Simulation summary

OH-terminated amorphous SiO2 (4.1 OH nm⁻²), reaction Ru(dmbd)(CO)3 → Ru(dmbd)(CO)2* + CO (Ru(dmbd)(CO)3 = tricarbonyl(2,3-dimethylbutadiene)ruthenium) at a full inhibitor layer of trimethoxy(propyl)silane (bound by Si(nPr)(OMe)3 + H* → SiC5H13O2* + CH4O; 2.8 per nm²), 1.45 nm² supercell, gas pressure 10 Pa | transition-state theory on HSE06-D3(BJ)//r²SCAN+rVV10 (remark: not checked against measurements; from a constrained structure, not a true saddle; one patch of a glass that a learned potential made; the final products' energy is unknown; the slab has a lower form; with estimated vibrations) | log10(r_net / s⁻¹) per site at 150 °C, competing reactions neglected -60.7 | log10(r_net / s⁻¹) per site at 250 °C, competing reactions neglected -49.8 | log10(r_net / s⁻¹) per site at 350 °C, competing reactions neglected -42.4